Relaxed structures from a DFT study of a C vacancy near the interface of Al2O3 on 4H-SiC(0001)

They can include metastable forms and reference structures, such as a clean host or a free molecule. Learned potentials proposed many of the starting structures, and made any amorphous part.

A periodic cell (Al50C74H4O81Si75, charge +2), relaxed in r2SCAN:
284
Lattice="11.0974 0 0 -0.4268 11.0892 0 0.2194 0.2714 24.2736" pbc="T T T"
C 8.169 0.788 0.119
C 10.317 3.076 0.233
C 7.305 3.736 0.209
C 4.272 4.428 0.17
C 6.473 6.646 0.22
C 0.425 8.201 0.208
C 5.576 9.617 0.177
C 0.045 0.082 0.292
C 5.166 1.507 0.31
C 3.42 7.507 0.289
C 8.661 8.904 0.272
C 2.579 10.469 0.278
C 2.205 2.326 0.369
C 1.283 5.227 0.379
C 9.449 5.971 0.436
Si 6.476 0.256 0.791
Si 8.594 2.511 0.78
Si 5.598 3.26 0.829
Si 4.73 6.177 0.752
Si 1.686 7.01 0.849
Si 6.876 8.389 0.783
Si 8.987 10.677 0.847
Si 0.451 1.831 0.873
Si 7.715 5.437 0.889
Si 3.914 9.204 0.893
Si 0.865 9.893 0.871
Si 3.483 1.064 0.973
Si 2.633 4.043 0.988
Si 10.696 4.735 1.045
Si 9.908 7.689 0.974
C 6.461 0.289 2.722
C 8.591 2.515 2.725
C 5.594 3.26 2.746
C 4.726 6.218 2.704
C 6.896 8.43 2.713
C 3.465 1.052 2.823
C 0.483 1.798 2.777
C 2.611 4.016 2.844
C 7.72 5.462 2.787
C 1.746 6.964 2.798
C 3.883 9.198 2.776
C 0.906 9.921 2.774
C 9.014 10.662 2.755
C 10.709 4.738 2.91
C 9.872 7.7 2.866
Si 5.175 7.94 3.349
Si 1.752 0.556 3.409
Si 9.86 1.297 3.385
Si 6.881 2.02 3.357
Si 3.908 2.779 3.428
Si 0.912 3.497 3.447
Si 8.974 4.223 3.419
Si 6.004 4.984 3.379
Si 3.048 5.743 3.401
Si 0.055 6.476 3.389
Si 8.137 7.192 3.392
Si 2.184 8.7 3.398
Si 10.293 9.449 3.403
Si 7.305 10.156 3.369
Si 4.337 10.906 3.406
C 1.754 0.553 5.303
C 9.864 1.295 5.292
C 6.873 2.026 5.272
C 3.894 2.772 5.314
C 0.912 3.512 5.327
C 8.994 4.247 5.311
C 6.007 4.989 5.284
C 3.025 5.727 5.299
C 8.153 7.191 5.29
C 5.17 7.939 5.267
C 2.17 8.685 5.296
C 10.303 9.431 5.296
C 7.302 10.156 5.276
C 4.317 10.901 5.297
Si 6.449 0.301 5.918
Si 3.466 1.044 5.932
Si 0.47 1.761 5.947
Si 8.563 2.498 5.936
Si 5.603 3.261 5.926
Si 7.705 5.476 5.94
Si 4.757 6.228 5.934
Si 6.86 8.449 5.926
Si 3.908 9.182 5.929
Si 0.906 9.927 5.946
Si 8.991 10.668 5.927
Si 2.625 3.995 5.954
Si 10.679 4.606 5.986
Si 1.867 6.991 5.973
Si 9.77 7.79 5.959
C 6.442 0.296 7.799
C 3.461 1.044 7.809
C 0.478 1.777 7.82
C 8.566 2.519 7.815
C 5.606 3.268 7.808
C 2.614 4 7.825
C 10.716 4.752 7.817
C 7.726 5.484 7.808
C 4.741 6.222 7.813
C 1.735 6.944 7.812
C 9.873 7.692 7.791
C 6.867 8.434 7.805
C 3.884 9.174 7.814
C 0.906 9.907 7.816
C 9.004 10.659 7.803
Si 5.173 1.54 8.438
Si 10.273 2.982 8.449
Si 8.561 8.944 8.448
Si 8.132 0.788 8.453
Si 2.193 2.272 8.462
Si 7.301 3.774 8.472
Si 4.327 4.492 8.457
Si 1.336 5.214 8.473
Si 9.42 5.983 8.457
Si 6.452 6.71 8.469
Si 3.475 7.455 8.463
Si 0.472 8.19 8.461
Si 5.593 9.666 8.469
Si 2.61 10.417 8.464
Si 10.719 11.133 8.45
C 8.116 0.783 10.338
C 5.173 1.552 10.302
C 10.267 2.992 10.317
C 4.322 4.489 10.344
C 9.45 6.003 10.313
C 6.457 6.705 10.344
C 3.446 7.443 10.348
C 0.477 8.163 10.338
C 8.572 8.938 10.314
C 10.725 11.119 10.324
C 2.196 2.281 10.361
C 7.314 3.799 10.378
C 1.323 5.207 10.361
C 5.581 9.655 10.363
C 2.606 10.423 10.357
Si 0.474 1.765 10.915
Si 8.545 2.506 10.913
Si 5.613 3.265 10.946
Si 8.994 10.66 10.923
Si 6.4 0.295 10.99
Si 3.487 1.063 10.971
Si 2.621 4.003 10.965
Si 10.683 4.731 10.951
Si 7.777 5.544 11.047
Si 4.756 6.22 10.958
Si 1.744 6.921 10.977
Si 9.853 7.723 10.971
Si 6.867 8.425 11.005
Si 3.874 9.168 10.968
Si 0.905 9.882 10.962
H 0.495 1.73 12.387
H 4.721 6.208 12.447
O 10.573 4.675 12.528
O 6.178 0.339 12.613
O 3.626 1.145 12.64
O 8.429 2.447 12.565
O 5.593 3.191 12.609
O 2.762 4.017 12.637
O 1.826 6.875 12.63
O 9.746 7.901 12.615
O 6.911 8.299 12.598
O 3.76 9.251 12.613
O 0.887 9.673 12.595
O 9.069 10.74 12.55
O 7.994 5.718 12.667
Al 4.254 10.822 13.493
Al 3.98 2.885 13.594
Al 8.11 7.442 13.572
Al 9.36 4.119 13.681
Al 1.998 8.484 13.696
Al 10.18 9.438 13.709
Al 9.572 1.052 13.768
Al 6.9 2.372 13.771
Al 2.553 5.427 13.95
O 10.333 2.632 14.134
O 10.514 11.136 14.393
O 7.964 1.034 14.608
O 5.138 1.937 14.641
O 7.738 3.781 14.592
O 8.699 8.923 14.618
O 2.715 10.156 14.596
O 3.929 4.394 14.736
O 2.875 7.093 14.729
O 2.066 1.737 14.848
O 0.464 8.737 14.776
Al 1.123 11.108 14.877
O 1.257 4.577 14.961
Al 0.711 2.831 15.059
O 9.758 5.252 15.052
O 5.165 10.447 15.131
O 7.613 6.834 15.241
Al 7.927 5.149 15.737
Al 6.691 11.178 15.78
Al 0.13 5.516 15.986
Al 3.833 9.62 16.07
Al 8.149 8.392 16.225
Al 4.749 1.393 16.263
Al 4.447 4.412 16.422
Al 2.847 7.174 16.492
O 10.969 2.397 16.629
O 0.985 6.898 16.649
Al 0.381 8.624 16.605
O 0.602 10.706 16.607
O 6.241 4.396 16.752
O 4.536 8.01 16.821
O 2.315 8.896 16.845
O 6.41 1.385 16.895
O 7.372 10.018 16.904
O 3.481 11.13 17.023
O 4.063 2.792 17.141
O 9.709 8.47 17.146
O 8.883 5.065 17.319
O 3.26 5.547 17.268
Al 0.242 0.958 17.573
O 0.341 4.712 17.636
Al 6.861 2.956 17.685
Al 10.039 3.574 17.747
O 7.3 7.449 17.72
Al 1.929 10.458 17.854
O 8.537 2.62 18.082
Al 5.635 7.782 18.198
O 1.856 1.116 18.383
Al 1.875 5.186 18.404
Al 8.649 6.478 18.362
Al 3.286 2.136 18.584
O 0.581 9.085 18.616
O 9.671 11.219 18.552
Al 7.121 10.317 18.685
O 5.547 9.481 18.893
Al 9.897 9.084 18.96
O 10.64 2.614 19.228
O 2.384 3.577 19.206
O 2.701 10 19.348
Al 9.156 1.463 19.396
O 6.172 3.459 19.35
O 9.824 7.25 19.422
O 4.604 1.193 19.477
O 5.365 6.458 19.507
O 7.37 0.816 19.564
O 8.192 9.311 19.615
O 1.69 6.448 19.679
Al 4.31 10.476 19.666
O 8.142 5.509 19.773
Al 1.782 8.428 19.825
Al 6.48 5.114 19.932
Al 1.02 2.842 20.105
Al 5.938 2.041 20.438
O 3.375 8.128 20.616
Al 9.435 6.293 20.919
O 1.522 1.37 21.043
Al 4.426 6.884 21.034
O 10.207 9.691 20.984
O 9.626 1.164 21.202
O 0.683 4.182 21.19
Al 1.507 5.82 21.417
Al 8.511 9.184 21.403
O 4.511 10.332 21.436
Al 11.165 0.265 21.483
O 1.369 9.105 21.518
O 4.434 2.558 21.604
O 3.42 5.474 21.602
O 11.023 6.847 21.742
O 8.28 7.398 21.717
O 7.209 2.34 21.794
O 6.44 5.144 21.78
O 5.711 7.876 21.864
O 9.251 4.693 22.028
Al 3.028 9.331 22.032
O 7.272 10.359 21.975
Al 2.997 1.443 22.111
Al 8.264 0.944 22.367
Al 7.657 3.957 22.506
Al -0.017 8.54 22.5
Al 5.752 9.601 22.475
Al 3.946 4.064 22.597
Al 6.877 6.783 22.557
Al 10.846 4.2 22.725
O 2.758 10.965 23.037
O 0.384 0.354 23.145
O 3.491 8.048 23.145
O 9.356 9.138 23.139
O 2.608 2.817 23.173
O 1.222 5.257 23.229
H 5.358 1.772 23.489
H 9.73 6.288 23.621

A periodic cell (Al50C74H4O81Si75, charge +2), relaxed in HSE06:
284
Lattice="11.0974 0 0 -0.4268 11.0892 0 0.2194 0.2714 24.2736" pbc="T T T"
C 8.167 0.791 0.125
C 10.316 3.084 0.241
C 7.304 3.74 0.216
C 4.273 4.431 0.18
C 6.474 6.649 0.228
C 0.424 8.205 0.216
C 5.576 9.619 0.187
C 0.044 0.086 0.291
C 5.166 1.512 0.32
C 3.419 7.514 0.294
C 8.663 8.906 0.27
C 2.579 10.476 0.27
C 2.208 2.331 0.367
C 1.281 5.23 0.376
C 9.45 5.974 0.445
Si 6.476 0.259 0.799
Si 8.594 2.514 0.787
Si 5.598 3.263 0.84
Si 4.729 6.182 0.76
Si 6.879 8.393 0.791
Si 0.452 1.836 0.876
Si 7.715 5.44 0.897
Si 1.686 7.012 0.857
Si 3.911 9.21 0.9
Si 0.866 9.898 0.876
Si 8.988 10.679 0.853
Si 3.482 1.067 0.98
Si 2.631 4.047 0.993
Si 9.908 7.694 0.983
Si 10.697 4.739 1.056
C 6.461 0.292 2.726
C 8.591 2.518 2.728
C 4.726 6.221 2.708
C 6.896 8.433 2.718
C 3.465 1.055 2.829
C 0.483 1.801 2.779
C 5.594 3.264 2.752
C 2.61 4.02 2.848
C 7.72 5.465 2.793
C 1.745 6.967 2.804
C 3.883 9.204 2.782
C 0.907 9.925 2.778
C 9.014 10.665 2.758
C 10.711 4.743 2.92
C 9.873 7.703 2.875
Si 1.752 0.559 3.411
Si 9.861 1.3 3.386
Si 6.881 2.023 3.36
Si 3.908 2.782 3.43
Si 0.913 3.499 3.449
Si 8.974 4.226 3.421
Si 6.004 4.989 3.381
Si 3.048 5.747 3.403
Si 0.056 6.48 3.399
Si 8.137 7.196 3.394
Si 5.175 7.944 3.351
Si 2.184 8.703 3.399
Si 10.294 9.453 3.405
Si 7.306 10.16 3.371
Si 4.338 10.911 3.409
C 1.754 0.556 5.303
C 9.866 1.299 5.291
C 6.874 2.03 5.271
C 3.895 2.776 5.315
C 0.913 3.515 5.328
C 8.994 4.25 5.311
C 6.008 4.993 5.283
C 3.025 5.73 5.298
C 8.154 7.194 5.289
C 5.169 7.943 5.265
C 2.17 8.688 5.296
C 10.304 9.436 5.296
C 7.303 10.159 5.275
C 4.318 10.905 5.297
Si 6.451 0.305 5.915
Si 3.466 1.047 5.93
Si 0.471 1.764 5.945
Si 8.563 2.501 5.933
Si 5.605 3.265 5.924
Si 7.705 5.479 5.936
Si 4.756 6.231 5.931
Si 6.86 8.453 5.922
Si 3.908 9.186 5.926
Si 0.907 9.93 5.944
Si 8.991 10.673 5.924
Si 2.626 3.999 5.952
Si 10.678 4.604 5.983
Si 1.871 6.996 5.971
Si 9.767 7.798 5.955
C 6.443 0.3 7.794
C 3.462 1.048 7.806
C 0.479 1.78 7.817
C 8.567 2.522 7.811
C 5.608 3.272 7.804
C 2.614 4.004 7.823
C 10.717 4.757 7.812
C 7.727 5.489 7.803
C 4.741 6.226 7.808
C 1.734 6.946 7.807
C 9.875 7.695 7.784
C 6.868 8.438 7.797
C 3.884 9.178 7.809
C 0.907 9.91 7.812
C 9.005 10.663 7.798
Si 8.133 0.792 8.447
Si 5.174 1.543 8.431
Si 10.274 2.986 8.441
Si 4.329 4.496 8.45
Si 9.42 5.987 8.449
Si 8.562 8.947 8.439
Si 10.72 11.136 8.444
Si 2.195 2.276 8.458
Si 7.304 3.778 8.466
Si 1.336 5.217 8.47
Si 6.452 6.715 8.459
Si 3.474 7.459 8.455
Si 0.473 8.194 8.455
Si 5.593 9.67 8.461
Si 2.611 10.422 8.46
C 8.116 0.787 10.331
C 5.175 1.556 10.293
C 10.267 2.994 10.305
C 4.326 4.493 10.334
C 9.451 6.008 10.304
C 6.457 6.712 10.329
C 3.445 7.448 10.337
C 0.477 8.166 10.33
C 8.572 8.941 10.303
C 10.727 11.122 10.315
C 2.197 2.285 10.356
C 7.319 3.805 10.37
C 1.322 5.209 10.359
C 5.582 9.659 10.352
C 2.607 10.429 10.351
Si 0.473 1.768 10.902
Si 8.548 2.509 10.905
Si 5.619 3.269 10.931
Si 10.678 4.731 10.942
Si 4.757 6.226 10.942
Si 8.996 10.663 10.911
Si 6.399 0.297 10.98
Si 3.49 1.069 10.965
Si 2.625 4.007 10.957
Si 7.775 5.554 11.035
Si 1.745 6.927 10.969
Si 9.852 7.728 10.96
Si 6.868 8.428 10.992
Si 3.875 9.173 10.956
Si 0.906 9.884 10.955
H 0.489 1.733 12.374
H 4.728 6.216 12.429
O 10.551 4.66 12.516
O 9.073 10.738 12.536
O 6.172 0.339 12.601
O 3.634 1.157 12.633
O 8.438 2.446 12.557
O 5.61 3.193 12.594
O 2.781 4.022 12.628
O 7.975 5.745 12.648
O 1.828 6.883 12.619
O 9.745 7.905 12.601
O 6.91 8.306 12.583
O 3.764 9.259 12.598
O 0.888 9.669 12.586
Al 4.25 10.822 13.481
Al 4.02 2.9 13.569
Al 8.101 7.437 13.555
Al 9.377 4.076 13.686
Al 1.999 8.477 13.685
Al 10.173 9.426 13.697
Al 9.571 1.029 13.763
Al 6.909 2.366 13.763
Al 2.557 5.407 13.954
O 10.343 2.599 14.134
O 10.495 11.109 14.396
O 7.96 1.026 14.598
O 5.15 1.95 14.634
O 7.75 3.775 14.578
O 8.697 8.909 14.608
O 2.716 10.132 14.588
O 3.935 4.384 14.731
O 2.87 7.073 14.72
O 0.472 8.753 14.77
O 2.04 1.679 14.875
Al 1.103 11.057 14.882
O 1.265 4.542 14.959
Al 0.714 2.793 15.071
O 9.775 5.208 15.058
O 5.147 10.469 15.134
O 7.637 6.82 15.234
Al 7.957 5.138 15.725
Al 6.686 11.18 15.778
Al 0.144 5.483 15.987
Al 3.821 9.615 16.066
Al 4.747 1.374 16.246
Al 8.155 8.382 16.218
Al 4.447 4.388 16.421
Al 2.842 7.16 16.483
O 10.964 2.383 16.642
O 0.978 6.885 16.626
Al 0.381 8.613 16.599
O 0.589 10.677 16.619
O 6.237 4.373 16.751
O 4.528 8.008 16.819
O 2.306 8.881 16.839
O 6.406 1.379 16.892
O 7.369 10.013 16.895
O 3.471 11.12 17.022
O 4.056 2.769 17.136
O 9.711 8.461 17.145
O 8.886 5.061 17.32
O 3.257 5.532 17.262
Al 0.241 0.94 17.575
O 0.348 4.699 17.637
Al 6.858 2.946 17.689
O 7.298 7.447 17.711
Al 10.041 3.564 17.755
Al 1.923 10.437 17.857
O 8.536 2.618 18.088
Al 5.634 7.783 18.192
O 1.85 1.089 18.391
Al 1.882 5.165 18.408
Al 8.641 6.472 18.361
Al 3.28 2.109 18.577
O 0.58 9.068 18.629
O 9.665 11.218 18.553
Al 7.127 10.313 18.68
O 5.553 9.477 18.893
Al 9.895 9.066 18.956
O 10.635 2.615 19.242
O 2.379 3.552 19.205
O 2.71 9.971 19.341
Al 9.155 1.457 19.399
O 6.171 3.457 19.356
O 9.815 7.243 19.421
O 4.6 1.182 19.486
O 5.365 6.457 19.508
O 7.371 0.811 19.56
O 8.2 9.314 19.617
O 1.695 6.428 19.681
Al 4.312 10.464 19.67
O 8.137 5.51 19.774
Al 1.78 8.418 19.837
Al 6.479 5.112 19.938
Al 1.015 2.836 20.117
Al 5.933 2.04 20.441
O 3.363 8.109 20.637
Al 9.428 6.296 20.922
Al 4.429 6.875 21.038
O 10.207 9.685 21.006
O 1.518 1.368 21.06
O 9.62 1.152 21.207
O 0.687 4.175 21.208
Al 1.508 5.812 21.419
Al 8.509 9.185 21.409
O 4.503 10.316 21.441
Al 11.158 0.261 21.498
O 1.369 9.101 21.527
O 4.428 2.552 21.614
O 3.422 5.468 21.612
O 11.021 6.842 21.741
O 8.275 7.4 21.717
O 7.207 2.338 21.796
O 6.441 5.142 21.783
O 5.708 7.865 21.871
O 9.246 4.699 22.032
Al 3.026 9.321 22.042
O 7.264 10.353 21.982
Al 2.996 1.442 22.124
Al 8.256 0.939 22.37
Al 7.656 3.956 22.512
Al -0.024 8.541 22.504
Al 5.744 9.589 22.485
Al 3.949 4.06 22.608
Al 6.878 6.779 22.563
Al 10.84 4.221 22.736
O 2.762 10.965 23.053
O 0.374 0.339 23.157
O 2.616 2.812 23.192
O 1.219 5.267 23.243
O 3.507 8.065 23.168
O 9.345 9.126 23.155
H 5.358 1.78 23.5
H 9.731 6.29 23.631

A periodic cell (Al50C74H4O81Si75, charge +1, net moment 1 μB), relaxed in HSE06:
284
Lattice="11.0974 0 0 -0.4268 11.0892 0 0.2194 0.2714 24.2736" pbc="T T T"
C 8.185 0.798 0.133
C 7.317 3.744 0.223
C 4.286 4.435 0.182
C 6.496 6.654 0.226
C 0.442 8.211 0.213
C 5.599 9.626 0.184
C 0.058 0.098 0.298
C 5.179 1.515 0.323
C 10.331 3.101 0.263
C 3.447 7.52 0.265
C 8.687 8.909 0.279
C 2.593 10.48 0.266
C 2.218 2.337 0.373
C 1.298 5.241 0.377
C 9.468 5.981 0.455
Si 6.492 0.264 0.806
Si 8.61 2.523 0.804
Si 5.61 3.267 0.848
Si 4.75 6.189 0.758
Si 1.721 7.023 0.842
Si 6.902 8.398 0.797
Si 0.463 1.848 0.896
Si 7.735 5.445 0.906
Si 3.932 9.215 0.893
Si 0.877 9.905 0.879
Si 9.005 10.682 0.866
Si 3.493 1.072 0.983
Si 2.641 4.053 1
Si 9.933 7.695 1.009
Si 10.718 4.762 1.089
C 6.477 0.297 2.728
C 8.606 2.526 2.738
C 4.752 6.224 2.698
C 1.804 6.988 2.744
C 6.919 8.433 2.719
C 3.472 1.058 2.829
C 0.491 1.815 2.794
C 5.603 3.266 2.756
C 2.618 4.025 2.849
C 7.737 5.467 2.796
C 3.908 9.215 2.768
C 0.916 9.933 2.775
C 9.029 10.665 2.769
C 9.909 7.696 2.894
C 10.735 4.779 2.952
Si 5.192 7.947 3.349
Si 1.755 0.565 3.419
Si 9.869 1.302 3.4
Si 6.892 2.027 3.368
Si 3.911 2.788 3.433
Si 8.994 4.237 3.442
Si 6.019 4.99 3.384
Si 3.072 5.756 3.388
Si 8.163 7.193 3.407
Si 2.209 8.716 3.383
Si 10.307 9.442 3.424
Si 7.318 10.159 3.378
Si 4.35 10.917 3.409
Si 0.914 3.521 3.475
Si 0.159 6.521 3.479
C 1.739 0.563 5.308
C 9.859 1.283 5.301
C 6.861 2.018 5.277
C 3.877 2.776 5.316
C 8.955 4.22 5.324
C 5.994 4.986 5.283
C 3.034 5.733 5.28
C 8.126 7.182 5.296
C 5.164 7.943 5.261
C 2.185 8.71 5.275
C 10.302 9.382 5.314
C 7.301 10.151 5.279
C 4.315 10.907 5.295
C 0.877 3.554 5.35
Si 1.785 6.985 5.847
Si 6.445 0.297 5.916
Si 3.455 1.046 5.927
Si 0.457 1.789 5.949
Si 8.551 2.49 5.939
Si 5.591 3.26 5.921
Si 2.604 4.014 5.944
Si 7.687 5.465 5.935
Si 4.741 6.229 5.919
Si 6.855 8.441 5.921
Si 3.898 9.184 5.914
Si 0.9 9.919 5.935
Si 8.998 10.641 5.929
Si 10.613 4.698 6.008
Si 9.777 7.683 5.971
C 1.697 6.935 7.746
C 6.429 0.289 7.798
C 3.449 1.043 7.805
C 0.464 1.775 7.824
C 8.552 2.508 7.821
C 5.594 3.265 7.805
C 2.598 4.003 7.82
C 7.71 5.48 7.809
C 4.725 6.22 7.8
C 9.845 7.688 7.814
C 6.852 8.431 7.801
C 3.869 9.172 7.801
C 0.894 9.901 7.809
C 8.992 10.651 7.805
C 10.685 4.728 7.855
Si 8.12 0.78 8.447
Si 5.16 1.535 8.427
Si 4.311 4.491 8.44
Si 3.435 7.446 8.416
Si 0.454 8.177 8.438
Si 8.549 8.934 8.444
Si 2.595 10.413 8.45
Si 10.709 11.127 8.438
Si 2.179 2.273 8.452
Si 10.259 2.98 8.454
Si 7.291 3.769 8.466
Si 1.308 5.216 8.452
Si 9.405 5.976 8.467
Si 6.434 6.707 8.456
Si 5.575 9.656 8.457
C 8.098 0.775 10.336
C 5.161 1.548 10.293
C 10.251 2.977 10.324
C 4.312 4.485 10.328
C 9.431 5.998 10.323
C 6.44 6.702 10.333
C 3.42 7.438 10.313
C 0.463 8.156 10.325
C 8.552 8.934 10.313
C 2.591 10.424 10.347
C 10.712 11.111 10.313
C 2.183 2.278 10.355
C 7.305 3.796 10.374
C 1.307 5.204 10.353
C 5.563 9.646 10.353
Si 0.46 1.755 10.905
Si 8.533 2.497 10.908
Si 5.606 3.262 10.924
Si 2.61 4.002 10.947
Si 10.665 4.721 10.943
Si 4.734 6.221 10.926
Si 3.852 9.159 10.941
Si 0.89 9.875 10.944
Si 8.981 10.653 10.909
Si 6.381 0.284 10.977
Si 3.475 1.063 10.96
Si 7.759 5.544 11.043
Si 1.73 6.918 10.959
Si 9.837 7.721 10.959
Si 6.851 8.418 10.995
H 0.491 1.706 12.377
H 4.691 6.218 12.414
O 10.553 4.659 12.522
O 9.065 10.734 12.538
O 6.153 0.319 12.599
O 3.623 1.151 12.633
O 8.421 2.438 12.564
O 5.601 3.188 12.591
O 2.772 4.018 12.623
O 1.823 6.875 12.615
O 9.735 7.901 12.606
O 6.895 8.294 12.59
O 3.731 9.239 12.591
O 0.874 9.669 12.581
O 7.966 5.73 12.661
Al 4.232 10.809 13.471
Al 4.014 2.899 13.559
Al 8.095 7.434 13.555
Al 9.366 4.083 13.68
Al 2.004 8.481 13.664
Al 10.162 9.43 13.687
Al 9.557 1.033 13.756
Al 6.9 2.371 13.765
Al 2.549 5.41 13.937
O 10.328 2.602 14.134
O 10.477 11.111 14.402
O 7.948 1.026 14.599
O 5.143 1.958 14.637
O 7.742 3.776 14.586
O 8.693 8.906 14.61
O 2.716 10.134 14.587
O 3.927 4.386 14.726
O 2.867 7.075 14.715
O 0.475 8.773 14.767
O 2.024 1.667 14.877
Al 1.088 11.042 14.875
O 1.261 4.54 14.955
Al 0.704 2.79 15.062
O 9.77 5.208 15.061
O 5.141 10.467 15.133
O 7.633 6.821 15.24
Al 7.955 5.14 15.727
Al 6.677 11.179 15.779
Al 0.143 5.483 15.982
Al 3.817 9.616 16.065
Al 4.74 1.376 16.245
Al 8.154 8.384 16.22
Al 4.44 4.387 16.414
Al 2.837 7.16 16.476
O 10.96 2.39 16.642
O 0.972 6.89 16.615
Al 0.378 8.619 16.594
O 0.584 10.674 16.621
O 6.227 4.372 16.754
O 4.525 8.007 16.822
O 2.306 8.881 16.842
O 6.398 1.38 16.893
O 7.369 10.015 16.895
O 3.468 11.12 17.022
O 4.047 2.771 17.136
O 9.711 8.465 17.147
O 8.882 5.065 17.324
O 3.25 5.533 17.259
Al 0.238 0.943 17.568
O 0.347 4.706 17.637
Al 6.852 2.946 17.692
O 7.297 7.452 17.717
Al 10.038 3.57 17.756
Al 1.92 10.44 17.858
O 8.533 2.622 18.087
Al 5.63 7.783 18.198
O 1.846 1.093 18.384
Al 1.881 5.167 18.412
Al 8.64 6.475 18.366
O 9.663 11.228 18.549
Al 3.276 2.112 18.58
O 0.585 9.067 18.631
Al 7.134 10.312 18.684
O 5.555 9.482 18.889
Al 9.902 9.064 18.963
O 10.63 2.627 19.245
O 2.374 3.555 19.208
O 2.706 9.99 19.348
Al 9.154 1.462 19.401
O 6.173 3.46 19.362
O 9.822 7.241 19.421
O 4.602 1.189 19.485
O 5.368 6.457 19.513
O 7.374 0.812 19.557
O 8.209 9.315 19.622
O 1.701 6.431 19.685
Al 4.316 10.469 19.669
O 8.141 5.513 19.778
Al 1.79 8.418 19.838
Al 6.482 5.115 19.947
Al 1.009 2.844 20.125
Al 5.929 2.047 20.452
O 3.389 8.126 20.609
Al 9.438 6.294 20.927
O 10.221 9.696 21.003
O 1.52 1.373 21.056
Al 4.439 6.89 21.053
O 9.62 1.159 21.206
O 0.687 4.179 21.216
Al 1.513 5.813 21.428
Al 8.526 9.192 21.42
O 4.521 10.327 21.436
Al 11.158 0.272 21.508
O 1.383 9.079 21.529
O 4.428 2.559 21.615
O 3.429 5.478 21.617
O 11.029 6.842 21.741
O 8.297 7.405 21.72
O 7.21 2.341 21.799
O 6.453 5.147 21.788
O 5.742 7.874 21.853
O 9.254 4.701 22.036
Al 3.041 9.335 22.031
O 7.278 10.359 21.983
Al 2.992 1.451 22.13
Al 8.265 0.945 22.383
Al 7.664 3.959 22.524
Al -0.009 8.534 22.52
Al 5.758 9.591 22.488
Al 3.952 4.067 22.619
Al 6.9 6.786 22.567
Al 10.847 4.232 22.759
O 2.765 10.969 23.044
O 3.567 8.079 23.134
O 0.38 0.378 23.161
O 2.617 2.82 23.195
O 1.23 5.273 23.244
O 9.365 9.135 23.159
H 5.371 1.782 23.503
H 9.755 6.299 23.64
